Computed values

1. Sr2CrRuO6 (Fm-3m): r²SCAN formation energy -2.42 eV/atom
2. K5GaTi2O8 (P-1), without spin polarization: r2SCAN+rVV10 formation energy -2.37 eV/atom